Relaxed structures from a DFT study of the reaction Si-H* + In(acac)3 → Si-In(acac)2* + Hacac (ligand exchange on a hydrogen-ended surface) on Si(100)-(2×1), with one H on each dimer atom

They can include metastable forms, forms that only their symmetry keeps from distorting, and reference structures, such as a clean host or a free molecule. Many lattices were held, and may come from another functional. Learned potentials proposed many of the starting structures, and made any amorphous part.

A slab (15 C, 45 H, 1 In, 6 O and 56 Si atoms), relaxed in r2SCAN+rVV10 with the first 32 atoms held:
123
Lattice="10.8715 0 0 0 10.8715 0 0 0 30" pbc="T T F"
H 0.806 0.806 6.005
H 6.239 0.804 6
H 1.912 1.912 6.005
H 7.35 1.914 6
H 3.524 3.524 6.005
H 8.957 3.522 6
H 4.63 4.63 6.005
H 10.068 4.632 6
H 0.804 6.239 6
H 6.242 6.242 6.005
H 7.348 7.348 6.005
H 1.914 7.35 6
H 3.522 8.957 6
H 8.959 8.959 6.005
H 4.632 10.068 6
H 10.066 10.066 6.005
Si 0 0 6.928
Si 5.436 0 6.928
Si 2.718 2.718 6.928
Si 8.154 2.718 6.928
Si 0 5.436 6.928
Si 5.436 5.436 6.928
Si 2.718 8.154 6.928
Si 8.154 8.154 6.928
Si 4.077 1.359 8.287
Si 9.513 1.359 8.287
Si 1.359 4.077 8.287
Si 6.795 4.077 8.287
Si 4.077 6.795 8.287
Si 9.513 6.795 8.287
Si 1.359 9.513 8.287
Si 6.795 9.513 8.287
Si 8.131 0.022 9.643
Si 5.458 2.694 9.641
Si 10.848 2.743 9.642
Si 8.178 5.414 9.642
Si 2.693 5.459 9.642
Si 0.022 8.129 9.642
Si 5.413 8.177 9.643
Si 2.742 10.849 9.641
Si 1.362 1.362 10.912
Si 4.074 4.074 10.914
Si 6.796 6.795 10.917
Si 9.511 9.509 10.916
Si 6.796 1.361 11.081
Si 9.513 4.08 11.083
Si 1.355 6.792 11.083
Si 4.076 9.512 11.081
Si 0.003 0.001 12.219
Si 2.716 2.72 12.234
Si 5.436 5.432 12.225
Si 8.153 8.152 12.238
Si 5.434 0.002 12.478
Si 8.155 2.721 12.481
Si -0.001 5.435 12.492
Si 2.715 8.152 12.478
Si 9.598 1.285 13.707
Si 4.002 1.435 13.72
Si 1.432 3.994 13.733
Si 6.716 4.154 13.721
Si 4.15 6.713 13.711
Si 9.435 6.872 13.738
Si 6.868 9.442 13.721
Si 1.283 9.592 13.712
Si 2.213 0.503 14.935
Si 0.507 2.197 14.949
Si 4.931 3.222 14.941
Si 3.229 4.926 14.938
Si 7.632 5.947 14.945
Si 5.932 7.649 14.927
Si 10.359 8.682 14.933
Si 8.658 10.383 14.928
H 2.597 0.12 16.327
H 0.128 2.547 16.346
H 5.308 2.844 16.335
H 2.869 5.315 16.334
H 5.533 8.014 16.319
H 10.75 8.333 16.329
H 8.288 10.793 16.311
H 7.971 5.573 16.35
H 10.543 4.99 16.569
H 10.356 6.47 17.545
C 10.628 5.415 17.574
H 6.254 10.127 17.828
H 0.806 5.317 17.87
H 1.455 9.55 18.129
O 9.945 3.361 18.475
C 9.783 4.624 18.528
H 6.924 8.604 18.472
C 6.775 9.666 18.672
H 9.188 8.603 18.802
C 8.061 10.399 18.917
H 0.586 8.235 18.955
C 0.867 9.287 19.014
C 9.261 9.673 18.956
O 7.943 0.789 19.055
C 10.552 10.204 19.1
O 10.831 0.562 19.286
H 8.871 6.381 19.299
C 8.907 5.302 19.387
H 6.129 9.787 19.548
H 1.508 9.453 19.884
In 9.41 2 20.031
C 8.049 4.717 20.33
O 7.967 3.474 20.601
H 6.081 5.339 20.828
H 7.274 6.658 20.909
C 7.108 5.598 21.101
O 0.107 2.875 21.22
O 9.029 0.788 21.773
H 2.695 2.89 21.779
C 0.696 2.298 22.19
H 7.216 5.391 22.169
C 1.99 2.934 22.614
C 9.893 0.499 22.662
H 1.813 3.991 22.826
C 0.238 1.163 22.876
H 9.323 9.341 22.934
H 2.432 2.453 23.485
C 9.519 10.221 23.554
H 0.863 0.792 23.678
H 8.584 10.463 24.067
H 10.286 9.986 24.292

A slab (15 C, 45 H, 1 In, 6 O and 56 Si atoms), relaxed in r2SCAN+rVV10 with the first 32 atoms held:
123
Lattice="10.8715 0 0 0 10.8715 0 0 0 30" pbc="T T F"
H 0.806 0.806 6.005
H 6.239 0.804 6
H 1.912 1.912 6.005
H 7.35 1.914 6
H 3.524 3.524 6.005
H 8.957 3.522 6
H 4.63 4.63 6.005
H 10.068 4.632 6
H 0.804 6.239 6
H 6.242 6.242 6.005
H 7.348 7.348 6.005
H 1.914 7.35 6
H 3.522 8.957 6
H 8.959 8.959 6.005
H 4.632 10.068 6
H 10.066 10.066 6.005
Si 0 0 6.928
Si 5.436 0 6.928
Si 2.718 2.718 6.928
Si 8.154 2.718 6.928
Si 0 5.436 6.928
Si 5.436 5.436 6.928
Si 2.718 8.154 6.928
Si 8.154 8.154 6.928
Si 4.077 1.359 8.287
Si 9.513 1.359 8.287
Si 1.359 4.077 8.287
Si 6.795 4.077 8.287
Si 4.077 6.795 8.287
Si 9.513 6.795 8.287
Si 1.359 9.513 8.287
Si 6.795 9.513 8.287
Si 8.132 0.023 9.643
Si 5.465 2.69 9.641
Si 10.846 2.74 9.64
Si 8.176 5.411 9.645
Si 2.694 5.46 9.639
Si 0.018 8.136 9.643
Si 5.414 8.177 9.64
Si 2.741 10.849 9.643
Si 1.349 1.354 10.914
Si 4.082 4.076 10.902
Si 6.8 6.802 10.916
Si 9.508 9.516 10.925
Si 6.802 1.358 11.089
Si 9.505 4.064 11.085
Si 1.354 6.796 11.074
Si 4.087 9.517 11.081
Si 10.86 0.006 12.247
Si 2.719 2.716 12.204
Si 5.439 5.436 12.216
Si 8.148 8.163 12.245
Si 8.16 2.702 12.509
Si 10.861 5.433 12.466
Si 2.717 8.161 12.463
Si 5.453 10.869 12.492
Si 3.998 1.436 13.698
Si 1.425 3.994 13.683
Si 6.716 4.156 13.719
Si 4.149 6.727 13.69
Si 9.437 6.866 13.717
Si 1.287 9.586 13.712
Si 9.585 1.259 13.78
Si 6.887 9.444 13.763
Si 2.223 0.503 14.92
Si 0.531 2.216 14.937
Si 4.889 3.256 14.89
Si 3.196 4.948 14.889
Si 7.633 5.954 14.928
Si 5.923 7.643 14.93
Si 10.382 8.644 14.932
Si 8.674 10.335 15.04
H 2.643 0.106 16.296
H 0.218 2.654 16.323
H 5.195 2.927 16.3
H 2.827 5.315 16.292
H 7.992 5.602 16.331
H 5.525 7.98 16.328
H 10.787 8.241 16.314
O 7.385 1.924 17.337
H 8.699 2.841 17.365
In 8.369 10.651 17.59
O 9.202 3.621 17.76
O 10.412 0.598 17.917
H 5.054 1.123 17.935
O 6.404 9.792 18.072
H 1.808 1.896 18.156
C 6.667 2.502 18.214
H 9.238 6.129 18.539
H 4.19 8.502 18.472
H 2.065 0.214 18.576
C 5.373 1.886 18.644
C 8.371 4.196 18.596
H 4.601 2.65 18.763
C 7.102 3.704 18.821
O 9.079 8.983 18.837
C 1.595 1.14 18.918
C 0.109 0.931 19
C 6.121 9.118 19.111
C 8.926 5.384 19.279
C 4.651 8.932 19.366
H 6.459 4.214 19.527
H 4.187 9.911 19.519
O 8.096 0.661 19.611
H 5.54 1.406 19.615
H 9.82 5.091 19.839
H 2.032 1.444 19.87
C 8.444 8.596 19.868
H 8.197 5.832 19.951
C 7.049 8.576 20.015
C 10.34 1.134 20.235
H 4.446 8.296 20.227
C 8.964 1.024 20.462
H 10.155 7.572 20.649
H 6.652 8.122 20.916
C 9.306 8.149 21.02
H 0.087 1.439 21.07
H 9.716 9.05 21.491
H 7.697 2.19 21.71
C 8.412 1.369 21.82
H 8.757 7.58 21.772
H 7.855 0.51 22.207
H 9.184 1.657 22.533

A slab (15 C, 45 H, 1 In, 6 O and 56 Si atoms), relaxed in r2SCAN+rVV10 with the first 32 atoms held:
123
Lattice="10.8715 0 0 0 10.8715 0 0 0 30" pbc="T T F"
H 0.806 0.806 6.005
H 6.239 0.804 6
H 1.912 1.912 6.005
H 7.35 1.914 6
H 3.524 3.524 6.005
H 8.957 3.522 6
H 4.63 4.63 6.005
H 10.068 4.632 6
H 0.804 6.239 6
H 6.242 6.242 6.005
H 7.348 7.348 6.005
H 1.914 7.35 6
H 3.522 8.957 6
H 8.959 8.959 6.005
H 4.632 10.068 6
H 10.066 10.066 6.005
Si 0 0 6.928
Si 5.436 0 6.928
Si 2.718 2.718 6.928
Si 8.154 2.718 6.928
Si 0 5.436 6.928
Si 5.436 5.436 6.928
Si 2.718 8.154 6.928
Si 8.154 8.154 6.928
Si 4.077 1.359 8.287
Si 9.513 1.359 8.287
Si 1.359 4.077 8.287
Si 6.795 4.077 8.287
Si 4.077 6.795 8.287
Si 9.513 6.795 8.287
Si 1.359 9.513 8.287
Si 6.795 9.513 8.287
Si 8.13 0.021 9.642
Si 5.46 2.691 9.639
Si 10.849 2.743 9.643
Si 8.177 5.416 9.643
Si 2.692 5.459 9.641
Si 0.02 8.13 9.641
Si 5.415 8.177 9.644
Si 2.744 10.848 9.642
Si 1.362 1.36 10.912
Si 4.076 4.074 10.906
Si 6.799 6.799 10.921
Si 9.508 9.507 10.918
Si 6.795 1.357 11.081
Si 9.512 4.08 11.083
Si 1.355 6.796 11.081
Si 4.079 9.513 11.084
Si 2.721 2.72 12.228
Si 5.434 5.431 12.216
Si 0.002 10.868 12.217
Si 8.154 8.155 12.251
Si 8.152 2.719 12.476
Si 10.866 5.443 12.487
Si 2.715 8.153 12.477
Si 5.442 10.868 12.488
Si 9.588 1.276 13.702
Si 4.004 1.436 13.721
Si 1.438 4.008 13.716
Si 6.716 4.156 13.71
Si 4.155 6.716 13.703
Si 9.435 6.872 13.75
Si 6.873 9.441 13.749
Si 1.274 9.584 13.714
Si 2.205 0.506 14.919
Si 0.506 2.209 14.909
Si 4.93 3.23 14.934
Si 3.23 4.934 14.931
Si 7.63 5.937 14.947
Si 5.931 7.636 14.94
Si 10.366 8.671 14.959
Si 8.672 10.38 14.955
H 2.563 0.129 16.318
H 0.126 2.577 16.302
H 5.307 2.866 16.332
H 2.866 5.319 16.328
H 7.958 5.545 16.344
H 5.503 7.961 16.329
H 8.335 10.799 16.344
H 10.762 8.325 16.356
H 5.587 10.557 16.479
H 10.816 5.884 16.733
H 9.912 4.498 17.322
H 0.21 0.294 17.527
C 5.493 10.783 17.548
C 10.664 5.241 17.605
H 6.161 0.754 17.749
H 4.463 0.195 17.76
H 0.722 4.729 17.85
O 7.179 9.284 18.204
C 5.95 9.598 18.349
O 9.115 6.777 18.473
C 0.282 0.557 18.587
H 0.296 1.642 18.689
C 10.129 6.055 18.748
H 1.226 0.14 18.95
H 4.002 9.276 19.133
C 5.026 8.925 19.16
O 9.992 9.508 19.244
C 10.016 10.78 19.321
In 8.298 8.287 19.753
C 9.105 0.712 20.019
H 9.257 1.784 19.964
C 10.744 5.933 20.003
C 5.296 7.813 19.972
H 0.738 5.284 20.057
O 6.445 7.298 20.178
H 4.164 6.072 20.416
H 3.189 7.565 20.44
C 4.16 7.133 20.683
C 8.053 0.265 20.834
O 7.735 9.921 21.046
H 6.167 1.149 21.248
C 10.322 6.522 21.204
O 9.329 7.306 21.347
H 7.522 2.303 21.366
C 7.209 1.277 21.556
H 4.329 7.19 21.762
H 1.012 5.503 22.317
C 0.203 6.217 22.468
H 7.248 1.074 22.63
H 0.609 7.149 22.871
H 10.376 5.829 23.214

A slab (15 C, 45 H, 1 In, 6 O and 56 Si atoms), relaxed in r2SCAN+rVV10 with the first 32 atoms held:
123
Lattice="10.8715 0 0 0 10.8715 0 0 0 30" pbc="T T F"
H 0.806 0.806 6.005
H 6.239 0.804 6
H 1.912 1.912 6.005
H 7.35 1.914 6
H 3.524 3.524 6.005
H 8.957 3.522 6
H 4.63 4.63 6.005
H 10.068 4.632 6
H 0.804 6.239 6
H 6.242 6.242 6.005
H 7.348 7.348 6.005
H 1.914 7.35 6
H 3.522 8.957 6
H 8.959 8.959 6.005
H 4.632 10.068 6
H 10.066 10.066 6.005
Si 0 0 6.928
Si 5.436 0 6.928
Si 2.718 2.718 6.928
Si 8.154 2.718 6.928
Si 0 5.436 6.928
Si 5.436 5.436 6.928
Si 2.718 8.154 6.928
Si 8.154 8.154 6.928
Si 4.077 1.359 8.287
Si 9.513 1.359 8.287
Si 1.359 4.077 8.287
Si 6.795 4.077 8.287
Si 4.077 6.795 8.287
Si 9.513 6.795 8.287
Si 1.359 9.513 8.287
Si 6.795 9.513 8.287
Si 8.13 0.021 9.642
Si 5.459 2.692 9.64
Si 10.849 2.743 9.643
Si 8.177 5.416 9.643
Si 2.692 5.459 9.641
Si 0.02 8.13 9.641
Si 5.415 8.177 9.644
Si 2.744 10.849 9.642
Si 1.363 1.361 10.912
Si 4.075 4.074 10.907
Si 6.799 6.8 10.921
Si 9.508 9.507 10.918
Si 6.795 1.357 11.081
Si 9.512 4.08 11.083
Si 1.355 6.796 11.081
Si 4.079 9.513 11.084
Si 2.72 2.721 12.23
Si 5.434 5.431 12.215
Si 0.004 10.868 12.217
Si 8.154 8.155 12.251
Si 8.153 2.719 12.476
Si 10.866 5.443 12.489
Si 2.716 8.153 12.477
Si 5.442 10.869 12.488
Si 9.59 1.277 13.7
Si 4.004 1.437 13.721
Si 1.437 4.008 13.72
Si 6.716 4.156 13.709
Si 4.156 6.717 13.702
Si 9.434 6.871 13.75
Si 6.873 9.441 13.749
Si 1.276 9.584 13.714
Si 2.207 0.505 14.92
Si 0.507 2.206 14.913
Si 4.93 3.231 14.932
Si 3.232 4.935 14.931
Si 7.63 5.937 14.947
Si 5.931 7.636 14.939
Si 10.367 8.671 14.958
Si 8.674 10.38 14.953
H 2.567 0.128 16.319
H 0.127 2.567 16.308
H 5.307 2.868 16.331
H 2.871 5.321 16.329
H 7.956 5.543 16.343
H 5.501 7.964 16.327
H 8.343 10.801 16.341
H 10.761 8.328 16.356
H 5.618 10.613 16.441
H 10.847 5.92 16.736
H 9.938 4.514 17.271
H 0.178 0.254 17.54
C 5.539 10.836 17.512
C 10.678 5.256 17.59
H 4.519 0.28 17.73
H 6.235 0.783 17.714
H 0.734 4.745 17.846
O 7.186 9.303 18.185
C 5.959 9.632 18.303
O 9.084 6.746 18.458
C 0.281 0.487 18.605
H 0.32 1.569 18.734
C 10.11 6.042 18.736
H 1.224 0.04 18.933
H 3.984 9.313 19.017
C 5.004 8.952 19.07
O 9.975 9.444 19.254
C 10.018 10.714 19.348
In 8.252 8.25 19.736
C 5.235 7.814 19.857
H 9.302 1.718 20.039
C 10.712 5.918 19.997
C 9.127 0.65 20.07
H 0.72 5.288 20.055
O 6.372 7.284 20.091
H 4.088 6.064 20.234
H 3.109 7.555 20.212
C 4.066 7.124 20.504
C 8.067 0.208 20.877
O 7.711 9.869 21.053
C 10.262 6.485 21.198
H 6.212 1.141 21.325
O 9.247 7.241 21.336
H 7.605 2.244 21.482
C 7.258 1.222 21.636
H 4.177 7.179 21.591
H 0.982 5.519 22.315
C 0.137 6.19 22.468
H 7.29 0.98 22.701
H 0.492 7.133 22.895
H 10.32 5.754 23.196

A slab (15 C, 45 H, 1 In, 6 O and 56 Si atoms), relaxed in r2SCAN+rVV10 with the first 32 atoms held:
123
Lattice="10.8715 0 0 0 10.8715 0 0 0 30" pbc="T T F"
H 0.806 0.806 6.005
H 6.239 0.804 6
H 1.912 1.912 6.005
H 7.35 1.914 6
H 3.524 3.524 6.005
H 8.957 3.522 6
H 4.63 4.63 6.005
H 10.068 4.632 6
H 0.804 6.239 6
H 6.242 6.242 6.005
H 7.348 7.348 6.005
H 1.914 7.35 6
H 3.522 8.957 6
H 8.959 8.959 6.005
H 4.632 10.068 6
H 10.066 10.066 6.005
Si 0 0 6.928
Si 5.436 0 6.928
Si 2.718 2.718 6.928
Si 8.154 2.718 6.928
Si 0 5.436 6.928
Si 5.436 5.436 6.928
Si 2.718 8.154 6.928
Si 8.154 8.154 6.928
Si 4.077 1.359 8.287
Si 9.513 1.359 8.287
Si 1.359 4.077 8.287
Si 6.795 4.077 8.287
Si 4.077 6.795 8.287
Si 9.513 6.795 8.287
Si 1.359 9.513 8.287
Si 6.795 9.513 8.287
Si 8.132 0.024 9.642
Si 5.461 2.694 9.641
Si 10.848 2.739 9.644
Si 8.177 5.411 9.643
Si 2.694 5.462 9.64
Si 0.022 8.133 9.642
Si 5.409 8.177 9.642
Si 2.738 10.849 9.644
Si 1.354 1.356 10.921
Si 4.076 4.077 10.907
Si 6.792 6.795 10.912
Si 9.515 9.518 10.917
Si 6.799 1.36 11.082
Si 9.511 4.073 11.084
Si 1.358 6.798 11.081
Si 4.073 9.512 11.083
Si 2.718 2.723 12.221
Si 5.434 5.432 12.224
Si 8.149 8.159 12.22
Si 10.869 10.87 12.248
Si 5.437 0.002 12.476
Si 8.158 2.712 12.492
Si -0.001 5.436 12.476
Si 2.71 8.157 12.487
Si 9.59 1.281 13.748
Si 3.998 1.437 13.706
Si 1.434 4 13.713
Si 6.714 4.149 13.721
Si 4.148 6.716 13.713
Si 9.435 6.878 13.704
Si 6.875 9.444 13.715
Si 1.278 9.585 13.746
Si 2.22 0.515 14.939
Si 0.522 2.215 14.947
Si 4.92 3.223 14.933
Si 3.222 4.928 14.932
Si 7.642 5.952 14.912
Si 5.939 7.651 14.916
Si 10.351 8.648 14.955
Si 8.657 10.357 14.96
H 2.639 0.18 16.33
H 0.191 2.601 16.346
H 5.283 2.839 16.331
H 2.848 5.302 16.329
H 8.021 5.597 16.309
H 5.564 8.025 16.311
H 10.691 8.234 16.345
H 8.264 10.707 16.356
H 2.485 8.454 16.572
H 8.17 2.29 16.715
H 9.102 3.674 17.265
H 7.894 7.909 17.513
C 8.334 2.955 17.568
C 2.606 8.264 17.645
H 7.414 3.493 17.796
H 3.648 8.015 17.845
H 1.967 7.409 17.884
O 0.895 9.743 18.28
C 2.131 9.459 18.421
O 9.858 1.424 18.482
C 7.736 7.705 18.577
C 8.849 2.162 18.733
H 7.662 6.628 18.728
H 6.792 8.184 18.85
O 8.928 9.604 19.235
H 4.083 9.848 19.164
C 3.05 10.173 19.202
C 8.854 8.337 19.353
In 10.633 10.786 19.787
C 2.766 0.424 19.993
C 8.223 2.315 19.979
H 7.367 2.978 20.013
H 9.495 6.461 20.109
C 9.696 7.526 20.126
O 1.608 0.911 20.215
H 4.877 0.767 20.375
H 3.831 2.214 20.414
C 3.898 1.151 20.663
C 10.739 7.958 20.96
O 0.252 9.161 21.12
C 8.616 1.73 21.191
O 9.592 0.929 21.356
H 1.653 6.893 21.401
H 3.779 1.072 21.748
H 0.181 5.941 21.706
C 0.622 6.936 21.764
H 7.06 2.789 22.274
C 7.848 2.056 22.441
H 7.411 1.135 22.836
H 0.667 7.264 22.806
H 8.542 2.427 23.2

A slab (15 C, 45 H, 1 In, 6 O and 56 Si atoms), relaxed in r2SCAN+rVV10 with the first 32 atoms held:
123
Lattice="10.8715 0 0 0 10.8715 0 0 0 30" pbc="T T F"
H 0.806 0.806 6.006
H 6.239 0.804 6
H 1.912 1.912 6.006
H 7.35 1.914 6
H 3.524 3.524 6.006
H 8.957 3.522 6
H 4.63 4.63 6.006
H 10.068 4.632 6
H 0.804 6.239 6
H 6.242 6.242 6.006
H 7.348 7.348 6.006
H 1.914 7.35 6
H 3.522 8.957 6
H 8.959 8.959 6.006
H 4.632 10.068 6
H 10.066 10.066 6.006
Si 0 0 6.928
Si 5.436 0 6.928
Si 2.718 2.718 6.928
Si 8.154 2.718 6.928
Si 0 5.436 6.928
Si 5.436 5.436 6.928
Si 2.718 8.154 6.928
Si 8.154 8.154 6.928
Si 4.077 1.359 8.287
Si 9.513 1.359 8.287
Si 1.359 4.077 8.287
Si 6.795 4.077 8.287
Si 4.077 6.795 8.287
Si 9.513 6.795 8.287
Si 1.359 9.513 8.287
Si 6.795 9.513 8.287
Si 8.131 0.021 9.643
Si 5.46 2.692 9.64
Si 10.849 2.743 9.643
Si 8.177 5.416 9.644
Si 2.692 5.459 9.641
Si 0.021 8.13 9.642
Si 5.416 8.177 9.644
Si 2.745 10.849 9.642
Si 1.363 1.361 10.912
Si 4.076 4.075 10.908
Si 6.8 6.8 10.922
Si 9.509 9.507 10.918
Si 6.796 1.358 11.082
Si 9.513 4.081 11.084
Si 1.356 6.796 11.082
Si 4.08 9.513 11.084
Si 2.721 2.72 12.23
Si 5.435 5.432 12.219
Si 0.005 10.868 12.217
Si 8.155 8.156 12.252
Si 8.153 2.72 12.477
Si 10.867 5.443 12.49
Si 2.717 8.153 12.478
Si 5.443 10.869 12.489
Si 9.591 1.277 13.7
Si 4.006 1.437 13.721
Si 1.439 4.007 13.72
Si 6.717 4.157 13.713
Si 4.158 6.718 13.706
Si 6.875 9.442 13.75
Si 1.277 9.585 13.714
Si 9.436 6.873 13.751
Si 2.209 0.504 14.921
Si 0.508 2.207 14.913
Si 4.931 3.231 14.935
Si 3.232 4.935 14.933
Si 7.632 5.938 14.949
Si 5.934 7.639 14.943
Si 10.369 8.673 14.96
Si 8.676 10.382 14.954
H 2.571 0.126 16.319
H 0.125 2.569 16.307
H 5.306 2.867 16.335
H 2.87 5.321 16.33
H 7.962 5.545 16.346
H 5.509 7.969 16.332
H 8.343 10.805 16.341
H 10.765 8.33 16.357
H 5.611 10.591 16.487
H 0.018 5.911 16.721
H 9.95 4.535 17.28
H 0.289 0.355 17.606
C 10.714 5.259 17.582
C 5.558 10.819 17.558
H 6.247 0.778 17.736
H 4.54 0.248 17.803
H 0.759 4.724 17.831
O 7.25 9.323 18.208
C 6.018 9.626 18.346
O 9.181 6.808 18.454
C 0.347 0.603 18.671
C 10.183 6.069 18.729
H 0.352 1.686 18.79
H 1.29 0.187 19.038
C 5.09 8.931 19.132
H 4.064 9.275 19.099
O 10.055 9.536 19.27
C 10.079 10.806 19.383
In 8.36 8.302 19.749
C 5.357 7.804 19.924
H 0.776 5.268 20.039
C 10.79 5.928 19.986
C 9.169 0.72 20.104
H 9.324 1.792 20.078
O 6.507 7.295 20.137
H 4.238 6.044 20.325
H 3.244 7.526 20.344
C 4.215 7.102 20.602
C 8.113 0.253 20.902
O 7.787 9.905 21.073
C 10.37 6.513 21.19
H 6.235 1.145 21.329
O 9.383 7.303 21.336
H 7.603 2.275 21.511
C 7.274 1.246 21.655
H 4.36 7.15 21.685
H 1.059 5.488 22.298
C 0.247 6.197 22.453
H 7.296 0.998 22.719
H 0.648 7.126 22.867
H 10.418 5.799 23.193

A slab (10 C, 37 H, 1 In, 4 O and 56 Si atoms), relaxed in r2SCAN+rVV10 with the first 32 atoms held:
108
Lattice="10.8715 0 0 0 10.8715 0 0 0 30" pbc="T T F"
H 0.806 0.806 6.005
H 6.239 0.804 6
H 1.912 1.912 6.005
H 7.35 1.914 6
H 3.524 3.524 6.005
H 8.957 3.522 6
H 4.63 4.63 6.005
H 10.068 4.632 6
H 0.804 6.239 6
H 6.242 6.242 6.005
H 7.348 7.348 6.005
H 1.914 7.35 6
H 3.522 8.957 6
H 8.959 8.959 6.005
H 4.632 10.068 6
H 10.066 10.066 6.005
Si 0 0 6.928
Si 5.436 0 6.928
Si 2.718 2.718 6.928
Si 8.154 2.718 6.928
Si 0 5.436 6.928
Si 5.436 5.436 6.928
Si 2.718 8.154 6.928
Si 8.154 8.154 6.928
Si 4.077 1.359 8.287
Si 9.513 1.359 8.287
Si 1.359 4.077 8.287
Si 6.795 4.077 8.287
Si 4.077 6.795 8.287
Si 9.513 6.795 8.287
Si 1.359 9.513 8.287
Si 6.795 9.513 8.287
Si 8.13 0.024 9.642
Si 5.461 2.692 9.64
Si 10.849 2.741 9.644
Si 8.178 5.411 9.642
Si 2.694 5.458 9.642
Si 0.021 8.131 9.641
Si 5.413 8.177 9.642
Si 2.742 10.848 9.642
Si 1.361 1.359 10.916
Si 4.077 4.072 10.91
Si 6.796 6.793 10.913
Si 9.51 9.512 10.916
Si 6.798 1.362 11.083
Si 9.512 4.075 11.085
Si 1.353 6.794 11.079
Si 4.077 9.513 11.082
Si 10.868 0.003 12.227
Si 2.723 2.715 12.23
Si 5.437 5.429 12.22
Si 8.152 8.153 12.231
Si 5.439 0.003 12.481
Si 8.155 2.719 12.491
Si 10.867 5.437 12.486
Si 2.711 8.152 12.475
Si 9.589 1.277 13.726
Si 4.008 1.435 13.726
Si 1.439 4 13.718
Si 6.715 4.158 13.724
Si 4.148 6.713 13.7
Si 9.428 6.874 13.731
Si 6.876 9.442 13.718
Si 1.274 9.586 13.714
Si 2.215 0.495 14.928
Si 0.52 2.202 14.928
Si 4.932 3.228 14.946
Si 3.228 4.93 14.934
Si 7.627 5.955 14.943
Si 5.922 7.656 14.916
Si 10.353 8.671 14.942
Si 8.648 10.378 14.964
H 2.577 0.104 16.324
H 0.187 2.568 16.333
H 5.32 2.859 16.339
H 2.849 5.318 16.327
H 7.987 5.585 16.344
H 5.482 8.041 16.286
H 10.743 8.291 16.333
In 8.1 0.064 17.403
H 10.009 4.437 17.519
O 8.661 2.151 17.771
H 3.792 1.683 17.968
O 6.22 0.826 18.078
O 7.339 9.041 18.206
H 6.293 6.69 18.292
C 9.583 2.608 18.514
C 9.725 4.103 18.522
C 5.209 0.204 18.552
H 8.753 4.556 18.738
C 6.187 8.782 18.671
C 4.026 1.079 18.849
C 5.14 9.707 18.828
O 9.639 10.519 18.835
H 3.146 0.51 19.146
C 5.972 7.357 19.097
H 10.466 4.454 19.239
H 4.206 9.332 19.228
C 10.463 1.838 19.297
C 10.449 0.446 19.414
H 4.935 7.147 19.36
H 4.296 1.775 19.649
H 1.16 9.929 19.707
H 0.339 2.374 19.868
H 6.612 7.148 19.96
C 0.581 10.64 20.304
H 1.255 0.472 20.794
H 0.049 10.056 21.06

A slab (10 C, 37 H, 1 In, 4 O and 56 Si atoms), relaxed in r2SCAN+rVV10 with the first 32 atoms held:
108
Lattice="10.8715 0 0 0 10.8715 0 0 0 30" pbc="T T F"
H 0.806 0.806 6.005
H 6.239 0.804 6
H 1.912 1.912 6.005
H 7.35 1.914 6
H 3.524 3.524 6.005
H 8.957 3.522 6
H 4.63 4.63 6.005
H 10.068 4.632 6
H 0.804 6.239 6
H 6.242 6.242 6.005
H 7.348 7.348 6.005
H 1.914 7.35 6
H 3.522 8.957 6
H 8.959 8.959 6.005
H 4.632 10.068 6
H 10.066 10.066 6.005
Si 0 0 6.928
Si 5.436 0 6.928
Si 2.718 2.718 6.928
Si 8.154 2.718 6.928
Si 0 5.436 6.928
Si 5.436 5.436 6.928
Si 2.718 8.154 6.928
Si 8.154 8.154 6.928
Si 4.077 1.359 8.287
Si 9.513 1.359 8.287
Si 1.359 4.077 8.287
Si 6.795 4.077 8.287
Si 4.077 6.795 8.287
Si 9.513 6.795 8.287
Si 1.359 9.513 8.287
Si 6.795 9.513 8.287
Si 8.129 0.024 9.642
Si 5.459 2.694 9.64
Si 10.849 2.74 9.643
Si 8.177 5.41 9.641
Si 2.695 5.46 9.642
Si 0.022 8.133 9.641
Si 5.412 8.176 9.643
Si 2.741 10.848 9.642
Si 1.361 1.359 10.916
Si 4.077 4.076 10.911
Si 6.794 6.789 10.913
Si 9.509 9.512 10.915
Si 6.791 1.357 11.082
Si 9.511 4.074 11.083
Si 1.36 6.801 11.08
Si 4.075 9.512 11.084
Si 10.868 0.002 12.228
Si 2.722 2.718 12.227
Si 5.436 5.431 12.228
Si 8.149 8.15 12.225
Si 5.43 0 12.486
Si 8.148 2.715 12.482
Si 0 5.441 12.475
Si 2.715 8.158 12.488
Si 9.579 1.276 13.718
Si 3.997 1.439 13.729
Si 1.435 4.005 13.708
Si 6.713 4.147 13.725
Si 4.152 6.713 13.719
Si 9.438 6.875 13.716
Si 6.868 9.43 13.715
Si 1.274 9.597 13.727
Si 2.19 0.53 14.935
Si 0.489 2.23 14.924
Si 3.223 4.925 14.937
Si 7.652 5.938 14.928
Si 5.947 7.635 14.93
Si 10.351 8.672 14.938
Si 8.637 10.368 14.946
Si 4.928 3.222 14.953
H 2.551 0.174 16.335
H 0.109 2.654 16.304
H 5.307 2.846 16.348
H 2.839 5.309 16.33
H 8.036 5.57 16.326
H 5.583 7.979 16.335
H 10.727 8.289 16.333
In 8.07 0.014 17.377
H 3.572 9.144 17.469
O 5.929 10.467 17.679
O 10.074 0.589 18.093
O 7.492 1.906 18.17
H 1.593 1.712 18.25
H 7.14 4.565 18.385
C 3.894 9.562 18.429
C 5.394 9.617 18.454
H 3.494 10.577 18.481
C 10.406 1.616 18.758
C 8.186 2.764 18.816
O 8.339 9.375 18.866
C 9.546 2.667 19.123
C 0.981 1.685 19.158
H 3.481 8.954 19.234
C 7.416 3.973 19.264
C 6.084 8.728 19.299
C 7.469 8.648 19.454
H 1.246 0.768 19.692
H 9.978 3.482 19.691
H 6.485 3.652 19.737
H 1.212 2.553 19.775
H 7.986 4.599 19.949
H 8.758 7.009 19.856
H 5.484 8.046 19.888
C 8.049 7.637 20.402
H 7.288 7.013 20.869
H 8.619 8.16 21.176
